Crystal  Case  Functional  Maximum C-Mo-C angle [deg]
gaseous MoBr(CO)3⁺  triplet, cation of: bromotricarbonylmolybdenum  ωB97X-D3(BJ)  93